| compound | symmetry | system | method | remark | strain energy per atom [meV per atom] | avg. in-plane stress (+ = tension) [GPa] |
|---|---|---|---|---|---|---|
| KLuSe2 | P-3m1 | -2% biaxial strain in the (10-10) plane | PET-MAD-S 1.6 (machine-learned potential) | - | 6.053 | -1.807 |
| platinum disulfide (PtS<sub>2</sub>) | R-3m, #166 | -1.2% (0001) biaxial strain | GFN1-xTB (tight binding) | doubtful: it relaxed to a cell whose proportions differ from the given one's by over 8% | 1.688 | -1.318 |